DFT results

bilayer of α-In2Se3 (fourfold side down) in AbBcA BaAcB stacking, sites lettered from the bottom, anions in capitals | LDA (remark: not checked against measurements; rough, as the gap is nearly or fully closed; a layer's own planes slip at some shifts, so it may keep its form only by symmetry) | valence band maximum with respect to the top-surface vacuum level: -6.486 eV | CB edge position vs. top vacuum level: -6.565 eV
an NbOI2-type monolayer of NbOCl2, at +4% biaxial strain, relaxed from a polar start | HSE06 on r2SCAN+rVV10 geometries (remark: not checked against measurements) | valence band maximum relative to the vacuum above (at X): -6.558 eV | CB edge position (Y point) vs. top vacuum level: -4.492 eV
5-layer stack of BN in Ab Ca Ac Ba Ab stacking, sites lettered from the bottom, anions in capitals | HSE06 on r2SCAN+rVV10 geometries (remark: not checked against measurements) | highest valence-band energy minus the top-side vacuum energy, at 0.95 of the way from the Γ point to the K point: -6.625 eV | fraction of the VBM state localized on layer 1 from the bottom: 0.00 % | fraction of the VBM state localized on layer 2 from the bottom: 0.00 % | fraction of the VBM state localized on layer 3 from the bottom: 1 % | fraction of the VBM state localized on layer 4 from the bottom: 38 % | fraction of the VBM state localized on layer 5 from the bottom: 61 %
monolayer H-MoTe2 on a polar monolayer of α-In2Se3-type Ga2S3, 1×1 on 1×1 cells, the polar layer strained to fit, the polar layer's dipole away from H-MoTe2, which lies on its sixfold side | optB86b-vdW (remark: not checked against measurements) | valence band maximum with respect to the top-surface vacuum level: -5.057 eV | CB edge position vs. top vacuum level: -4.790 eV
5-layer stack of WS2 in AbA CaC BcB CaC AbA stacking, sites lettered from the bottom, anions in capitals | r2SCAN+rVV10 (remark: not checked against measurements) | vacuum-aligned VBM at Γ (upper-side vacuum): -5.385 eV | fraction of the VBM state localized on layer 1 from the bottom: 8 % | fraction of the VBM state localized on layer 2 from the bottom: 26 % | fraction of the VBM state localized on layer 3 from the bottom: 31 % | fraction of the VBM state localized on layer 4 from the bottom: 26 % | fraction of the VBM state localized on layer 5 from the bottom: 8 %
single-layer MoSe2 on CaC sites between a lower WSe2 layer on AbA sites and an upper WSe2 layer on AcA sites, sites lettered from the bottom, anions in capitals, strained to a common lattice | r2SCAN+rVV10 (remark: not checked against measurements) | vacuum-aligned VBM at Γ (upper-side vacuum): -5.187 eV | fraction of the VBM state localized on layer 1 from the bottom: 31 % | fraction of the VBM state localized on layer 2 from the bottom: 50 % | fraction of the VBM state localized on layer 3 from the bottom: 19 % | CB edge position (K point) vs. top vacuum level: -3.970 eV | proportion of the conduction-band-edge state localised in layer 1 from the bottom: 0.00 %
antiparallel PtSe2/ZrS2 heterobilayer with AbC AcB stacking (PtSe2 on top), sites lettered from the bottom, anions in capitals, strained to a common lattice | optB86b-vdW (remark: not checked against measurements) | valence band maximum with respect to the top-surface vacuum level: -5.760 eV | CB edge position vs. top vacuum level: -5.399 eV
bilayer of WSSe (S-W-Se from the bottom) in AbA BaB stacking, sites lettered from the bottom, anions in capitals | rev-vdW-DF2 (remark: not checked against measurements) | valence band maximum with respect to the top-surface vacuum level: -4.583 eV | CB edge position vs. top vacuum level: -3.555 eV